Computed values

1. MoCu4 (#139): r2SCAN+SOC density of states within about 0.2 eV of the Fermi energy 0.401 states/eV per atom
2. Pd3In (#194), (0001) slab, 6.8 Å thick film: r2SCAN (remark: doubtful) density of states within about 0.2 eV of the Fermi energy 0.711 states/eV per atom